First-principles data

r2SCAN meta-GGA gives tetragonal Ba3PtS2 (#139) an E_form of -1.87 eV atom⁻¹.
r2SCAN meta-GGA predicts that V4Au5N3 (P-6m2) has an E_form of -0.63 eV atom⁻¹.